## substitutional Hf on an Al site near the amorphous HfO$_2$/amorphous Al$_2$O$_3$ interface, interface 1, depth 2.1 Å into a-Al$_2$O$_3$, 5 oxygen neighbors
HISS results
remark: one site in one model; shallow levels aren't counted
equilibrium trap charge state with E$_F$ at E$_v$ of a-HfO$_2$: 1 e
stable charge state at the CBM of amorphous HfO$_2$: 0.00 e

## oxygen interstitial near the heterointerface of an amorphous HfO$_2$ film on amorphous SiO$_2$, depth of 4.0 Å in amorphous SiO$_2$ from interface 1, 2 O neighbor(s) in charge state +2, 3 Hf neighbor(s) in charge state -2
HISS results
remark: one site in one model; shallow levels aren't counted; the defect moves or rebonds away from this site; its depth differs with its charge
equilibrium trap charge state with E$_F$ at E$_v$ of a-HfO$_2$: 2 e
stable charge state at the CBM of amorphous HfO$_2$: -2 e